First-principles data

We ran rSCAN on half-Heusler TiCoSb (F-43m) (-3% uniaxial strain along [110]) and found that its E_strain is 10.07 meV atom⁻¹ and its longitudinal stress in uniaxial tension (+) or compression (−) is -6.350 GPa.

We ran r2SCAN+rVV10+SOC on the copper niobium oxide CuNbO₃ (C2/m, No. 12) ((001)-plane biaxial strain: -1%) and found that its E_strain is 0.999 meV atom⁻¹ and its average of the two in-plane principal stresses (tension taken as positive) is -1.247 GPa.

We ran PET-OMat-S+D3(BJ) (machine-learned potential) on Sc₂SSe₂ (Immm, No. 71) (+3% biaxial strain parallel to (001), zero out-of-plane strain) and found that its E_strain is 20.70 meV atom⁻¹ and its average of the two in-plane principal stresses (tension taken as positive) is 4.600 GPa.

When BaSr₃SbBr₅ (Imm2, No. 44) ((010)-plane biaxial strain: -2.4%) is calculated with GGA-PBEsol, the E_strain is 7.102 meV atom⁻¹ and the average of the two in-plane principal stresses (tension taken as positive) is -1.347 GPa.

When CdZnSeTe (Pmm2) (+3% biaxial strain in the (001) plane, other dimensions held) is calculated with Stillinger-Weber (force field), the E_strain is 17.98 meV atom⁻¹ and the average of the two in-plane principal stresses (tension taken as positive) is 3.292 GPa.

We ran DFT-LDA on Mg2SeTe (P3m1) (-1.5% biaxial strain in the (0001) plane, other dimensions held) and found that its E_strain is 4.285 meV atom⁻¹ and its average of the two in-plane principal stresses (tension taken as positive) is -1.589 GPa.

We ran r2SCAN meta-GGA on MgAg₂SiSe₄ (I4̄2m, No. 121) (under uniaxial strain of +3% in the [001] direction, other dimensions fixed) and found that its E_strain is 4.771 meV atom⁻¹ and its longitudinal stress in uniaxial tension (+) or compression (−) is 1.989 GPa.

We ran GGA-PBEsol on ordered Ga₀.₇₅Al₀.₂₅P₀.₅Sb₀.₅ (R3m, No. 160) (+1.2% strain applied along the [112̄0] axis) and found that its E_strain is 0.846 meV atom⁻¹ and its longitudinal stress in uniaxial tension (+) or compression (−) is 1.010 GPa.

We ran MS1 on ferroelectric LiTaO₃ (R3c, No. 161) (+3% strain applied along the [0001] axis) and found that its E_strain is 7.028 meV atom⁻¹ and its longitudinal stress in uniaxial tension (+) or compression (−) is 6.506 GPa.

When hexagonal ZnS (+2.4% strain applied along the [112̄0] axis) is calculated with GGA-PBEsol, the E_strain is 2.737 meV atom⁻¹ and the longitudinal stress in uniaxial tension (+) or compression (−) is 2.150 GPa.

We ran MEAM (force field) on Si3C2 (Cm) (-0.8% biaxial strain in the (001) plane) (remark: doubtful: it relaxed to a cell whose proportions differ from the given one's by over 8%) and found that its E_strain is -19.16 meV atom⁻¹ and its average of the two in-plane principal stresses (tension taken as positive) is 6.294 GPa.

When powellite (CaMoO₄) (+3% biaxial strain parallel to (110), zero out-of-plane strain) is calculated with GGA-PBEsol, the E_strain is 11.96 meV atom⁻¹ and the average of the two in-plane principal stresses (tension taken as positive) is 4.598 GPa.

When BeCN2 (I-4m2) (-1% uniaxial strain along [001]) is calculated with GGA-PBEsol, the E_strain is 1.189 meV atom⁻¹ and the longitudinal stress in uniaxial tension (+) or compression (−) is -3.912 GPa.

We ran SevenNet-0 (machine-learned potential) on CsBrF₂ (Pnnm, No. 58) ((010)-plane biaxial strain: +1.5%) (remark: doubtful: it relaxed to a cell whose proportions differ from the given one's by over 8%) and found that its E_strain is 0.757 meV atom⁻¹ and its average of the two in-plane principal stresses (tension taken as positive) is 0.264 GPa.

When the strontium zinc oxide SrZnO₂ (R3̄m, No. 166) ((101̄0)-plane biaxial strain: -1%) is calculated with r2SCAN meta-GGA, the E_strain is 1.672 meV atom⁻¹ and the average of the two in-plane principal stresses (tension taken as positive) is -1.416 GPa.

When ordered MgS₀.₅Te₀.₅ (R3m, No. 160) (shear strain of +4.5% between the [11̄00] and [0001] directions) is calculated with DFT-LDA, the E_strain is 1.914 meV atom⁻¹ and the shear stress component is 0.520 GPa.

We ran r2SCAN meta-GGA on PNO (Cc) (+3% biaxial strain in the (001) plane) and found that its E_strain is 4.941 meV atom⁻¹ and its average of the two in-plane principal stresses (tension taken as positive) is 2.496 GPa.

When the lanthanum gold sulfide La₃AuS₆ (P1̄, No. 2) (-3.6% biaxial strain parallel to (001), zero out-of-plane strain) is calculated with r2SCAN+SOC, the E_strain is 36.42 meV atom⁻¹ and the average of the two in-plane principal stresses (tension taken as positive) is -6.770 GPa.

When Si₂CN₄ (Aea2, No. 41) (+1.2% strain applied along the [100] axis) is calculated with PET-MAD-S 1.6 (machine-learned potential), the E_strain is 0.820 meV atom⁻¹ and the longitudinal stress in uniaxial tension (+) or compression (−) is 1.592 GPa.

We ran GGA-PBEsol on Ag₂BiAsO₆ (C2, No. 5) (+2.4% strain applied along the [100] axis) and found that its E_strain is 3.007 meV atom⁻¹ and its longitudinal stress in uniaxial tension (+) or compression (−) is 3.004 GPa.

We ran MACE-MPA-0 (machine-learned potential) on Al₂BP₃ (Imm2, No. 44) ((001)-plane biaxial strain: +1.5%) and found that its E_strain is 2.845 meV atom⁻¹ and its average of the two in-plane principal stresses (tension taken as positive) is 1.708 GPa.

We ran PET-OMat-S (machine-learned potential) on ordered In₀.₂Ga₀.₆Al₀.₂Sb (R3m, No. 160) ((0001)-plane biaxial strain: -1%) and found that its E_strain is 1.865 meV atom⁻¹ and its average of the two in-plane principal stresses (tension taken as positive) is -0.979 GPa.

When the silver aluminum selenide AgAlSe₂ (P3m1, No. 156) ((0001)-plane biaxial strain: -1%) is calculated with OFR2, the E_strain is 1.846 meV atom⁻¹ and the average of the two in-plane principal stresses (tension taken as positive) is -1.332 GPa.

When ordered Sn₀.₅Ge₀.₂₅Si₀.₂₅ (R3m, No. 160) ((0001)-plane biaxial strain: -3%) is calculated with r2SCAN meta-GGA, the E_strain is 24.09 meV atom⁻¹ and the average of the two in-plane principal stresses (tension taken as positive) is -4.742 GPa.